formula & space group & case & experiment & functional & work function [eV] \\
\hline
Pd5Tl3 & Cmcm & (010) surface & - & r2SCAN meta-GGA & 4.23 \\
Sr8Al12SbO24I & P-43m & (110)-oriented surface & - & r2SCAN meta-GGA & 3.23 \\
Sc2NiGe6 & Cmce & (111)-oriented surface, no spin & - & r2SCAN+rVV10 & 4.29 \\
CuIn2Sn2 & P4bm & (100)-oriented surface & - & r2SCAN meta-GGA & 4.17 \\
C11b Zr2Pd & - & (107)-oriented surface & - & r2SCAN meta-GGA & 3.73 \\
Ti2Co3Si & P63/mmc & (10-12) surface & - & r2SCAN meta-GGA & 3.84 \\
Ba3Pt2Bi7 & P2/m & (11-3)-oriented surface & - & r2SCAN+rVV10 & 3.54 \\
HfNiAl & Imma & (100)-oriented surface, no spin & - & r2SCAN meta-GGA & 4.21 \\
SrCu2Si & P6_3/mmc & (11-24)-oriented surface & - & r2SCAN meta-GGA & 3.23 \\
CdScHf2N2 & P6_3/mmc & (10-12)-oriented surface & - & r2SCAN meta-GGA & 3.57 \\
Th2NS & R-3m & (10-17) surface & - & r2SCAN meta-GGA & 2.67 \\
Zr2O3 & P-4m2 & (001) surface & - & DFT (PBEsol) & 3.23 \\
Ti3Ru6AlSi2 & C2/m & (33-1) surface & - & r2SCAN meta-GGA & 4.44 \\
ZrTiBi & I4/mmm & (112)-oriented surface & - & r2SCAN+rVV10 & 3.79 \\
HfTe5 & Cmcm & (010)-oriented surface & - & r2SCAN+rVV10 & 4.52 \\
Pd5BiS2 & I4/mmm & (001)-oriented surface & - & r2SCAN+rVV10 & 5.29 \\
NiZnSi & F-43m & (110)-oriented surface, no spin & - & r2SCAN meta-GGA & 4.72 \\
Sc2ZrN2 & P-3m1 & (0001) surface & - & r2SCAN+rVV10 & 4.56 \\
ScNi2B2C & I4/mmm & (112)-oriented surface, no spin & - & r2SCAN meta-GGA & 4.47 \\
ZrPd3 & P6_3/mmc & (20-21)-oriented surface & - & r2SCAN meta-GGA & 4.43 \\
Ti2CoAl3 & P4/mmm & (102)-oriented surface & - & r2SCAN meta-GGA & 4.32 \\
ScZr2Ni2 & R-3 & (0001)-oriented surface, no spin & - & r2SCAN meta-GGA & 3.65 \\
Nb2Pt9B4 & P4/mmm & (001) surface & - & r2SCAN+rVV10 & 4.89 \\
TlMoO3 & Pm-3m & (110)-oriented surface & - & r2SCAN+rVV10 & 4.91 \\
SrLaCu4 & P6/mmm & (11-24)-oriented surface & - & r2SCAN meta-GGA & 2.89 \\
corundum-type V2O3 & R-3c & (11-20)-oriented surface & V2O3 (R-3c): work function = 4.9 eV (average for clean surface) & r2SCAN+rVV10 & 4.33 \\
CaSc4O6 & Cmcm & (001)-oriented surface & - & r2SCAN meta-GGA & 2.88 \\
Eu4ZrN4 & C2/m & (20-1)-oriented surface & - & r2SCAN meta-GGA & 2.48 \\
BaPdPtIn2 & P4/nmm & (103) surface & - & r2SCAN meta-GGA & 3.48 \\
Ag5Bi4Se4S5 & I4/mmm & (001)-oriented surface & - & r2SCAN+rVV10 & 4.69 \\
Ti2CoAl2Si & Cmcm & (100)-oriented surface & - & r2SCAN meta-GGA & 3.96 \\
BaCu6Si2 & Cmcm & (112) surface & - & r2SCAN meta-GGA & 3.63 \\